GaCu3Pd4 in I4/mmm
functional: r2SCAN+SOC
N(E) within ~0.4 eV of E_F: 0.262 states/eV per atom

PdBiS in P213, neutral Pd vacancy, 24-atom cell
functional: r2SCAN meta-GGA
N(E) within ~0.4 eV of E_F: 0.332 states/eV per atom

Al6Rh3WNb2 in Cmmm
functional: DFT (PBEsol)
N(E) within ~0.4 eV of E_F: 0.451 states/eV per atom
Voigt–Reuss–Hill shear modulus: 81.72 GPa
VRH-averaged elastic modulus E: 213.7 GPa
max. Γ phonon freq. (computed cell): 379.6 cm^-1
formation energy referenced to the P4/mmm phases of NbRhAl2 and WRhAl2: -3.934 meV atom⁻¹
ν_H: 0.307

Ni3Fe3Co2 in P4mm
functional: DFT (PBEsol)
N(E) within ~0.4 eV of E_F: 1.148 states/eV per atom
spin polarization near the Fermi level: -32.13 %
largest atomic spin magnetic moment: 2.614 Bohr magnetons

GaPtGe in F-43m, gold substitutional on platinum, 1/8 substitution
functional: r2SCAN+SOC
N(E) within ~0.4 eV of E_F: 0.275 states/eV per atom

Au2Cu in I4/mmm, Pd substituting for Au, 1 in 18
functional: HSE06 hybrid DFT
remark: doubtful: the cells may differ in a second way, such as a distortion that only some of them made, so their differences needn't come from the stated change
N(E) within ~0.4 eV of E_F: 0.206 states/eV per atom

ZnCo2Zr in P4/mmm, neutral zirconium-on-zinc antisite defect, 32-atom simulation cell
functional: HISS
N(E) within ~0.4 eV of E_F: 0.197 states/eV per atom

GaZn5Ca6 in Cmmm, neutral calcium vacancy (next to 1 Ga and 7 Zn), 36-atom simulation cell
functional: DFT (PBEsol)
N(E) within ~0.4 eV of E_F: 0.622 states/eV per atom

AlAg in R-3m, cadmium substitutional on aluminum (next to 3 Ag and 9 Al), 1/16 substitution
functional: DFT (PBEsol)
N(E) within ~0.4 eV of E_F: 0.294 states/eV per atom

MoZr4HfN6 in P3m1, oxygen substitutional on nitrogen (site 4 of 6), 1/24 substitution
functional: r2SCAN meta-GGA
N(E) within ~0.4 eV of E_F: 0.409 states/eV per atom

Au11CuSi2 in Cm, distant pair
functional: DFT (PBEsol)
N(E) within ~0.4 eV of E_F: 0.314 states/eV per atom
energy change ΔE on forming the pair from isolated defects: 0.088 eV

Heusler NbCo2Al in Fm-3m, neutral Al-on-Nb antisite, 32-atom cell
functional: r2SCAN meta-GGA
N(E) within ~0.4 eV of E_F: 0.297 states/eV per atom
spin polarization near the Fermi level: 80.24 %
net μ_spin per cell: 14 Bohr magnetons
largest atomic spin magnetic moment: 1.170 Bohr magnetons

ZrBi in P213
functional: DFT-LDA
N(E) within ~0.4 eV of E_F: 0.530 states/eV per atom

nickel(II) selenide in R-3m, antimony substitutional on nickel, 1/14 substitution
functional: MGGAC
N(E) within ~0.4 eV of E_F: 0.738 states/eV per atom

Ni4MnCe in F-43m, barium substitutional on cerium, 1/4 substitution
functional: DFT (PBEsol)
N(E) within ~0.4 eV of E_F: 0.983 states/eV per atom
spin polarization near the Fermi level: -33.68 %
net μ_spin per cell: 20.85 Bohr magnetons
largest atomic spin magnetic moment: 3.841 Bohr magnetons

CuGe3As4 in Pmn21, phosphorus substitutional on arsenic (site 1 of 3), 1/16 substitution
functional: HISS
N(E) within ~0.4 eV of E_F: 0.119 states/eV per atom

HfPdSn in P63mc, neutral Sn-on-Hf antisite, 36-atom cell
functional: r2SCAN meta-GGA
N(E) within ~0.4 eV of E_F: 0.261 states/eV per atom

HfZrCS in R3m, neutral C vacancy, 28-atom cell
functional: r2SCAN+SOC
N(E) within ~0.4 eV of E_F: 0.314 states/eV per atom

WNbTa2S8 in Pmm2, arsenic substitutional on sulfur (site 4 of 4), 1/32 substitution
functional: MS-PBEl
N(E) within ~0.4 eV of E_F: 0.535 states/eV per atom

AgAu2RhMg4 in R-3m, tin substitutional on magnesium (next to 3 Ag, 4 Au, 6 Mg and 1 Rh), 1/16 substitution
functional: r2SCAN meta-GGA
N(E) within ~0.4 eV of E_F: 0.287 states/eV per atom

Ag4BaAs2 in P42/mnm, sulfur substitutional on arsenic, 1/8 substitution
functional: HSE06 hybrid DFT
N(E) within ~0.4 eV of E_F: 0.147 states/eV per atom

Al5Ti in Cmmm, neutral hydrogen at an interstitial site, 36-atom simulation cell
functional: r2SCAN meta-GGA
N(E) within ~0.4 eV of E_F: 0.533 states/eV per atom

Mo3Nb2N5 in P-6m2, sulfur substitutional on nitrogen (site 3 of 3), 1/20 substitution
functional: r2SCAN meta-GGA
N(E) within ~0.4 eV of E_F: 0.406 states/eV per atom

ZnRu2O6 in P42/mnm, iridium substitutional on ruthenium, 1/8 substitution
functional: HSE06 hybrid DFT
remark: doubtful: the average over energy may be far from the value at the Fermi level itself, and can even change the other way
N(E) within ~0.4 eV of E_F: 0.387 states/eV per atom

GaNi4Y2Ge3 in P-4m2
functional: r2SCAN meta-GGA
N(E) within ~0.4 eV of E_F: 0.571 states/eV per atom

SnIn2AgAuCu in Pmm2
functional: r2SCAN meta-GGA
N(E) within ~0.4 eV of E_F: 0.337 states/eV per atom
formation energy referenced to the P-4m2 phases of Au2AgIn2Sn and Cu2AgIn2Sn: 3.935 meV atom⁻¹

MoNi2Si2 in P4/mbm, neutral Ni-on-Mo antisite, 30-atom cell
functional: optB88-vdW
N(E) within ~0.4 eV of E_F: 0.321 states/eV per atom

Al3ZnRu2 in P4/mmm
functional: r2SCAN+SOC
N(E) within ~0.4 eV of E_F: 0.271 states/eV per atom

Ni9Si2Sb in P4/mmm, Co substituting for Ni (site 2 of 4), 5.56% Co
functional: HSE06 hybrid DFT
N(E) within ~0.4 eV of E_F: 0.346 states/eV per atom

PbZr2O2 in I4/mmm, hafnium substitutional on zirconium, Hf doping level: 25%
functional: r2SCAN meta-GGA
N(E) within ~0.4 eV of E_F: 0.411 states/eV per atom

Hf2Mo2C3Si in P3m1, Fe substituting for Mo (site 3 of 4), 25% Fe
functional: WC
N(E) within ~0.4 eV of E_F: 0.402 states/eV per atom

Ir2ScAs2 in Fmmm
functional: M11-L
N(E) within ~0.4 eV of E_F: 0.562 states/eV per atom